## H-covered Si(001)-2×1, strained by −3.0% in its plane, reaction Si3H8(g) + H* → SiH3* + Si2H6(g) (exchange with a surface group; the molecule's Si atom gives one of its own H atoms to the leaving group, and takes the surface's) at a surface Si atom, 2.22 nm² cell
ωB97M-V//r²SCAN+rVV10 results
remark: not checked against measurements
adsorption energy before reaction (negative if bound): -0.56 eV
reaction energy (from the separated reactants to the separated products): -0.27 eV
reaction energy (from the separated reactants to the adsorbed products, before desorption): -0.66 eV
desorption energy of the gaseous product: 0.39 eV